Computed values

Calculations on titanite-type CaSi2O5 with r2SCAN meta-GGA yield a net magnetization of 0.00 μB per atom.

Calculations on Ga3CrTe6 (space group P-31m) with r2SCAN+rVV10 (remark: the magnetic order is undecided) yield a net magnetization of 0.00 μB per atom.

With r2SCAN+rVV10, we obtain for bismuth selenide (space group #14) a net magnetization of 0.00 μB per atom.

Calculations on Be3SiB2 (space group #144) with r2SCAN meta-GGA yield a net magnetization of 0.00 μB per atom.

Calculations on LaGa3O3 (space group #7) with r2SCAN meta-GGA yield a net magnetization of 0.00 μB per atom.

Calculations on calcium fluoride (space group #12) with r2SCAN meta-GGA yield a net magnetization of 0.00 μB per atom.

Calculations on BeSi2Sb2 (space group #5) with r2SCAN+rVV10 yield a net magnetization of 0.00 μB per atom.

Calculations on Bi2ZnFeTe5 (space group #12) with r2SCAN+rVV10 yield a net magnetization of 0.00 μB per atom.

With r2SCAN meta-GGA, we obtain for Ba2SrSc2O6 (space group #139) a net magnetization of 0.00 μB per atom.

Calculations on YMgCu4 (space group #186) with r2SCAN meta-GGA yield a net magnetization of 0.00 μB per atom.

With r2SCAN meta-GGA, we obtain for In4Si (space group #63) a net magnetization of 0.00 μB per atom.

With r2SCAN+rVV10, we obtain for Li2IrTeSe5 (space group #14) a net magnetization of 0.00 μB per atom.

With r2SCAN meta-GGA, we obtain for Cu2ScAlO4 (space group P63/mmc) a net magnetization of 0.00 μB per atom.

With r2SCAN meta-GGA, we obtain for TiIn2C (space group #63) a net magnetization of 0.00 μB per atom.

With r2SCAN+rVV10, we obtain for Sc2Te2S (space group #2) a net magnetization of 0.00 μB per atom.

With r2SCAN+U, we obtain for Magnéli phase Ti6O11 (space group #2) a net magnetization of 0.00 μB per atom.

With r2SCANh, we obtain for CsFeMoO5 (space group #62) a net magnetization of 0.00 μB per atom.

Calculations on PtSiSb2 (space group #144) with r2SCAN+rVV10 yield a net magnetization of 0.00 μB per atom.

With r2SCAN meta-GGA, we obtain for Ba2SnGeO6 (space group P212121) a net magnetization of 0.00 μB per atom.

Calculations on Nb3Mn3ZnSi2 (space group #62) with r2SCAN meta-GGA (remark: the magnetic order is undecided) yield a net magnetization of 0.00 μB per atom.

With r2SCAN meta-GGA, we obtain for TiRuO4 (space group #65) a net magnetization of 0.00 μB per atom.

Calculations on Ba2HfNbTe6 (space group #11) with r2SCAN+rVV10 (remark: the magnetic order is undecided) yield a net magnetization of 0.10 μB per atom.

Calculations on Mn3Ga2Al2 (space group #12) with r2SCAN meta-GGA yield a net magnetization of 0.00 μB per atom.

Calculations on Cu4OSe (space group #36) with r2SCAN+rVV10 yield a net magnetization of 0.00 μB per atom.